According to DFT (PBEsol), Ag3Cu5O4 (No. 8) (+0.8% [001] uniaxial strain) (remark: doubtful: the k-points may have missed a band edge, or a crossing of bands) has a mean electron mass of 0.73 m_e.